Simulation summary

r²SCAN predicts that Au3LaSr (space group Cmcm, #63) has a colour CIELAB (L*) of 73, a colour CIELAB (a*) of 6, a colour CIELAB (b*) of 0.00 and a colour CIELAB (C*) of 6. r²SCAN gives Hf2N (space group R-3m, #166) a colour CIELAB (L*) of 76, a colour CIELAB (a*) of 2, a colour CIELAB (b*) of 7 and a colour CIELAB (C*) of 7. r2SCAN+rVV10 gives IrLa4TeS2 (space group P2/m, #10) a colour CIELAB (L*) of 59, a colour CIELAB (a*) of -5, a colour CIELAB (b*) of -7 and a colour CIELAB (C*) of 9. r²SCAN gives Au3NiY4 (space group Pmm2, #25) a colour CIELAB (L*) of 81, a colour CIELAB (a*) of -4, a colour CIELAB (b*) of 8 and a colour CIELAB (C*) of 9. r²SCAN gives Ca4GaSn3 (space group Pmm2) a colour CIELAB (L*) of 74, a colour CIELAB (a*) of -4, a colour CIELAB (b*) of -1 and a colour CIELAB (C*) of 5. r²SCAN gives MgDy2Ge2 (space group P4/mbm, #127) a colour CIELAB (L*) of 75, a colour CIELAB (a*) of -2, a colour CIELAB (b*) of 1 and a colour CIELAB (C*) of 2. r²SCAN predicts that GaRh2Mg4Si (space group P-6m2, #187) has a colour CIELAB (L*) of 80, a colour CIELAB (a*) of 2, a colour CIELAB (b*) of 0.00 and a colour CIELAB (C*) of 2. r²SCAN gives U3NaCs4O12 (space group Im-3m, #229) a colour CIELAB (L*) of 45, a colour CIELAB (a*) of -2, a colour CIELAB (b*) of -8 and a colour CIELAB (C*) of 8.